First-principles data

With r²SCAN, we obtain for Zr2Ga (space group I4/mcm) a bulk modulus of 112 GPa.
Calculations on ordered In2Se0.75S0.25 (space group Cm) with HSEsol yield a density of states within about 0.4 eV of the Fermi level of 0.209 states/eV per atom and an energy of mixing from In2Se and In2S in the Cmcm structure of 2.669 meV/atom.
Calculations on the (100) surface of LiCl2 (space group P-1) (7.0 Å film) with BLYP+D3 (remark: doubtful: it includes the strain energy of another functional's geometry) yield a surface energy of 0.2 J/m2.
Calculations on an AlBNP(11-20) slab (space group P3m1) (film 4.7 angstroms in thickness) with HSE yield a mean distance to the nearest neighbour of 1.678 Å, a distance between the film's outermost nuclei of 3.597 Å and a shortest distance between two atoms of 1.404 Å.
With WC, we obtain for α-TiCu4 a density of states within about 0.4 eV of the Fermi level of 0.560 states/eV per atom.
With HISS, we obtain for a neutral vacant arsenic site (site 3 of 3) in La2Ni3AuAs4 (space group P-4m2) (40 atoms per supercell) a density of states within about 0.4 eV of the Fermi level of 0.307 states/eV per atom.
With DFT-LDA, we obtain for a Co2AgSn4(10-11) slab (space group R-3m) (film 7.1 angstroms in thickness) (remark: doubtful: it includes the strain energy of another functional's geometry) a surface energy of 1.2 J/m2.
Calculations on a Sr2SbSnP(010) slab (space group P2_1/m) (film 17.6 angstroms in thickness) with r²SCAN+SOC yield an ionization energy of 3.9 eV.
Calculations on the (11-20) surface of Al3BN2P2 (space group P3m1) (8.2 Å film) with SCAN+rVV10 (remark: doubtful: it includes the strain energy of another functional's geometry) yield a surface energy of 0.8 J/m2.
With HSE, we obtain for an arsenic substitutional on phosphorus in Rb2K2HgP2 (space group R-3m) (1 out of 8) a calculated widest gap near the Fermi level of 1.471 eV and a calculated gap between filled and empty levels of 1.471 eV.
Calculations on WPd12In3 (space group P4/mmm) with optB86b-vdW yield a density of states within about 0.4 eV of the Fermi level of 0.552 states/eV per atom.
Calculations on the (100) surface of Pt2NiZn (space group I4/mmm) (9.7 Å film) with WC yield a net magnetic moment of 0.2 μB/atom.
With GGA-PBEsol, we obtain for a (001) film of ZrO2 (about 8 Å thick, with Se for the outermost O) an ionization energy of 5.9 eV.
Calculations on YZnPO (space group C2/m) with r²SCAN yield a lattice constant a of 6.712 Å, a lattice constant b of 3.875 Å, a lattice constant c of 10.34 Å, a density of 5.090 g/cm³, a mean distance to the nearest neighbour of 2.306 Å and a mean distance from Y to its 4 nearest neighbours of 2.293 Å.
Calculations on neutral antisite hafnium on the gallium sublattice in Hf4GaSnN2 (space group P-6m2) (32 atoms per supercell, pure elements as reference) with mBEEF (remark: doubtful: it includes the strain energy of another functional's geometry) yield a formation energy of 1.3 eV.
Calculations on neutral interstitial carbon in Ta2Mo3CrC6 (space group P3m1) (48 atoms per supercell) with optB88-vdW yield a density of states within about 0.4 eV of the Fermi level of 0.357 states/eV per atom.
With HSEsol+SOC, we obtain for an antimony substitutional on tin in a sheet of NbSn2S6 (1 out of 8) a density of states within about 0.4 eV of the Fermi level of 0.162 states/eV per atom.
With DFT-LDA, we obtain for Ni substituting for Pt in PtAu (space group R-3m) (1 in 16) (remark: doubtful: it includes the strain energy of another functional's geometry) a substitution energy of 0.3 eV.
Calculations on an aluminum substitutional on germanium in Cu2GeSe3 (space group P31m) (1 out of 6) with rMS-RPBEl yield a density of states within about 0.4 eV of the Fermi level of 0.378 states/eV per atom.
With HSE12s, we obtain for a Ca2SnO4(100) slab (space group Pbam) (film 5.7 angstroms in thickness) an electron affinity of 3.5 eV.
With HSE, we obtain for La3YO6 (space group P-6m2) a calculated widest gap near the Fermi level of 2.833 eV and a calculated gap between filled and empty levels of 2.833 eV.
Calculations on a Ti3Ru4Al(100) slab (space group I4/mmm) (film 6.4 angstroms in thickness) with GGA-PBEsol yield a surface energy of 2.8 J/m2.
With DFT-LDA, we obtain for ordered Cd0.25Hg0.75S0.25Te0.75 (space group Amm2) a formation energy of -0.2 eV/atom.
With rVV10, we obtain for ordered PtS0.5Se1.25Te0.25 (space group P3m1) a density of states within about 0.4 eV of the Fermi level of 0.311 states/eV per atom.